Simulation summary

Nb4SrBaO12 (#10)
functional: BLYP
remark: doubtful: it includes the strain energy of another functional's geometry
E_mix (ref. BaNb2O6 and SrNb2O6, both Pbam): 3.970 meV atom⁻¹